DFT results

| crystal | system | functional | remark | result |
|---|---|---|---|---|
| bare TiN(100) slab | reaction MoCl5 → MoCl4* + Cl* at a full inhibitor layer of pivalic acid (bound by tBuCOOH → C5H9O2* + ½ H2; 3.9 per nm²), less one molecule per cell,, at a gas pressure of 10 Pa, in a 1.78 nm² simulation cell | transition-state theory on r2SCAN+rVV10 | not checked against measurements; each molecule is taken to wait as the bound ion; the adsorbed precursor is ionized, so this holds only at about one per cell; with estimated vibrations | E_a(from adsorbed state, 400 °C) in the Arrhenius rate law 0.31 eV; base-10 logarithm of the Arrhenius A factor for reaction from the adsorbed precursor state in s⁻¹ at 400 °C 10.8; log k (base 10, k in s⁻¹) for the surface reaction from the adsorbed state at 400 °C 8.4; log10 of forward reaction events per site per second at 400 °C, disregarding the reverse reaction 4.1 |
| amorphous SiO2 surface with an OH density of 4.1 nm⁻² | reaction PH2(tBu) → C4H10P* + H* (by P-H scission, with the H going to the surface's O, opening one of the surface's Si-O bonds; PH2(tBu) = (tert-butyl)phosphine), at a gas pressure of 10 Pa, in a 1.45 nm² simulation cell | transition-state theory on r2SCAN+rVV10 | this method missed its lab check on sticking probabilities; a lower path may exist; one patch of a glass that a learned potential made; the slab has a lower form; with estimated vibrations | E_a(from adsorbed state, 250 °C) in the Arrhenius rate law 2.48 eV; base-10 logarithm of the Arrhenius A factor for reaction from the adsorbed precursor state in s⁻¹ at 250 °C 11.2; log k (base 10, k in s⁻¹) for the surface reaction from the adsorbed state at 250 °C -12.7; decadic logarithm of the reverse reaction rate constant, k in s⁻¹, at 250 °C 1.5; log10 of forward reaction events per site per second at 250 °C, disregarding the reverse reaction -18.0 |
| bare W(110) | reaction HCOOH → CHO2* + H* (by C-H scission), 1.13 nm² cell, gas at 10 Pa | transition-state theory on rev-vdW-DF2//r2SCAN+rVV10 | this method missed its lab check on sticking probabilities | E_a(from adsorbed state, 250 °C) in the Arrhenius rate law 0.40 eV; log k (base 10, k in s⁻¹) for the surface reaction from the adsorbed state at 250 °C 10.0; decadic logarithm of the reverse reaction rate constant, k in s⁻¹, at 250 °C 4.4; log10 of the fraction of impinging molecules that react at 250 °C 0.0 |
| amorphous MoO3 with 4.1 OH/nm² (model of the native oxide on Mo) | reaction O-H* + Hf(MeCp)2Me(OMe) → O-Hf(MeCp)2Me* + MeOH (Hf(MeCp)2Me(OMe) = methoxo(methyl)bis(methylcyclopentadienyl)hafnium), at a gas pressure of 10 Pa, in a 1.46 nm² simulation cell | transition-state theory on r2SCAN+rVV10 | this method missed its lab check on sticking probabilities; a lower, reacted state exists; an electron probably moves on adsorption; an upper limit; from a constrained structure, not a true saddle; one patch of a glass that a learned potential made; with estimated vibrations | E_a(from adsorbed state, 250 °C) in the Arrhenius rate law 0.12 eV; base-10 logarithm of the Arrhenius A factor for reaction from the adsorbed precursor state in s⁻¹ at 250 °C 11.1; log k (base 10, k in s⁻¹) for the surface reaction from the adsorbed state at 250 °C 9.9 |